First-principles data

| Crystal | Symmetry | Functional | Result | experimental value |
|---|---|---|---|---|
| monoclinic SnN2Se2 | #12 | r²SCAN+rVV10 shifted to the HSE06 gap | refractive index extrapolated to infinite wavelength 2.43; high-frequency dielectric constant ε_∞ 5.90; n(589 nm) 2.68; long-wavelength Δn 0.278; birefringence (λ = 589 nm) 0.453; direct optical absorption onset E_onset at 1 μm⁻¹ 2.03 eV | - |
| orthorhombic Nd4O4Se3 | #38 | r²SCAN shifted to the HSE06 gap | refractive index extrapolated to infinite wavelength 2.63; high-frequency dielectric constant ε_∞ 6.92; n(589 nm) 3.17; long-wavelength Δn 1.022; birefringence (λ = 589 nm) 2.071; direct optical absorption onset E_onset at 1 μm⁻¹ 2.37 eV | - |
| rhombohedral NaOCN (sodium cyanate) | #160 | r²SCAN shifted to the HSE06 gap | refractive index extrapolated to infinite wavelength 1.55; high-frequency dielectric constant ε_∞ 2.39; n(589 nm) 1.56; long-wavelength Δn 0.430; birefringence (λ = 589 nm) 0.451; V_d 52 | refractive index 1.627 (F5_1 type, at 589 nm, along c) |
| monoclinic rubidium bismuth neptunium telluride (Rb2BiNpTe4) | #10 | r²SCAN+rVV10 shifted to the HSE06 gap | refractive index extrapolated to infinite wavelength 2.75; high-frequency dielectric constant ε_∞ 7.55; n(589 nm) 3.23; long-wavelength Δn 0.274; birefringence (λ = 589 nm) 0.627; direct optical absorption onset E_onset at 1 μm⁻¹ 2.03 eV | - |
| triclinic K2UCl4F2 | #2 | r²SCAN+U shifted to the HSE06 gap | refractive index extrapolated to infinite wavelength 1.64; high-frequency dielectric constant ε_∞ 2.68; n(589 nm) 1.66; long-wavelength Δn 0.081; birefringence (λ = 589 nm) 0.090; V_d 45 | - |
| monoclinic rubidium lithium hafnium selenide (Rb2Li2HfSe4) | #12 | r²SCAN+rVV10 shifted to the HSE06 gap | refractive index extrapolated to infinite wavelength 2.34; high-frequency dielectric constant ε_∞ 5.48; n(589 nm) 2.63; long-wavelength Δn 0.179; birefringence (λ = 589 nm) 0.469; direct optical absorption onset E_onset at 1 μm⁻¹ 1.93 eV | - |
| BaCdGaF7 | C2/c | r²SCAN shifted to the HSE06 gap | refractive index extrapolated to infinite wavelength 1.52; high-frequency dielectric constant ε_∞ 2.32; n(589 nm) 1.53; long-wavelength Δn 0.001; birefringence (λ = 589 nm) 0.001; V_d 89 | - |
| monoclinic Ba6RhN2Br3 | #12 | r²SCAN+rVV10 shifted to the HSE06 gap | refractive index extrapolated to infinite wavelength 2.60; high-frequency dielectric constant ε_∞ 6.74; n(589 nm) 3.25; long-wavelength Δn 0.129; birefringence (λ = 589 nm) 0.586; direct optical absorption onset E_onset at 1 μm⁻¹ 1.94 eV | - |